compound & space group & system & method & result & experimental value \\
\hline
CdMnTe$_2$ & No. 8 & - & GGA-PBEsol & a-axis lattice constant 7.674 Å; unit-cell edge length b 4.501 Å; unit cell dimension c 7.716 Å; mass density 5.580 g/cm^3; nearest-neighbor distance averaged over all atoms 2.697 Å; β angle of the conventional unit cell 109.3 deg & - \\
ordered Si$_{0.5}$Ge$_{0.25}$Sn$_{0.25}$ & No. 156 & +2% biaxial strain in the (0001) plane & GGA-PBE & a-axis lattice constant 4.197 Å; unit cell dimension c 6.764 Å; mass density 3.983 g/cm^3; nearest-neighbor distance averaged over all atoms 2.509 Å; minimum first-shell distance around Ge 2.453 Å; longest Ge–neighbour distance in the first coordination sphere 2.536 Å & - \\
MnFe$_3$Ni$_{12}$ & No. 123 & +0.8% biaxial strain in the (001) plane & GGA-PBEsol & a-axis lattice constant 3.523 Å; unit cell dimension c 13.85 Å; mass density 8.951 g/cm^3; nearest-neighbor distance averaged over all atoms 2.460 Å; minimum first-shell distance around Ni 2.447 Å; longest Ni–neighbour distance in the first coordination sphere 2.496 Å & - \\
Gd2CuS4 & I4/mmm & - & GGA-PBEsol & a-axis lattice constant 4.334 Å; unit cell dimension c 14.65 Å; mass density 6.109 g/cm^3; nearest-neighbor distance averaged over all atoms 2.460 Å & - \\
MnFe$_3$ & No. 65 & - & GGA-PBEsol & a-axis lattice constant 2.771 Å; unit-cell edge length b 3.931 Å; unit cell dimension c 7.934 Å; mass density 8.551 g/cm^3; nearest-neighbor distance averaged over all atoms 2.405 Å; d$_{min}$(Fe–any atom) 2.405 Å & - \\
Pb2HfZrO6 & P4/mmm & - & GGA-PBEsol & a-axis lattice constant 4.129 Å; unit cell dimension c 8.259 Å; mass density 9.200 g/cm^3; nearest-neighbor distance averaged over all atoms 2.235 Å & - \\
PbFCl-type ZrOS & - & -1% biaxial strain in the (001) plane & GGA-PBE & a-axis lattice constant 3.575 Å; unit cell dimension c 6.443 Å; mass density 5.618 g/cm^3; nearest-neighbor distance averaged over all atoms 2.384 Å; minimum first-shell distance around O 2.191 Å; longest O–neighbour distance in the first coordination sphere 2.191 Å & unstrained ZrOS (phase not stated): density = 4.87 g/cm³ \\
Bi$_2$OSe$_2$ & No. 129 & - & r2SCAN+D3(BJ) & a-axis lattice constant 4.039 Å; unit cell dimension c 14.63 Å; mass density 8.241 g/cm^3; nearest-neighbor distance averaged over all atoms 2.580 Å & - \\
PdAu$_6$AgIn$_2$ & No. 156 & - & GGA-PBE & a-axis lattice constant 4.563 Å; unit cell dimension c 11.47 Å; mass density 13.05 g/cm^3; nearest-neighbor distance averaged over all atoms 2.759 Å; minimum first-shell distance around Pd 2.774 Å; longest Pd–neighbour distance in the first coordination sphere 3.151 Å & - \\
Li$_2$FeVF$_7$ & No. 44 & - & PBE+U & a-axis lattice constant 7.754 Å; unit-cell edge length b 10.66 Å; unit cell dimension c 6.928 Å & - \\
PbCdSSe & No. 160 & - & r2SCAN+rVV10 & a-axis lattice constant 4.018 Å; unit cell dimension c 20.97 Å; mass density 7.319 g/cm^3; nearest-neighbor distance averaged over all atoms 2.824 Å; minimum first-shell distance around Pb 3.021 Å; longest Pb–neighbour distance in the first coordination sphere 3.038 Å & - \\
TiNiSi & No. 216 & +1.6% uniaxial strain along [111] & GGA-PBE & a-axis lattice constant 5.591 Å; mass density 5.118 g/cm^3; nearest-neighbor distance averaged over all atoms 2.413 Å; minimum first-shell distance around Si 2.412 Å; longest Si–neighbour distance in the first coordination sphere 2.448 Å; average transverse strain -0.362 % & - \\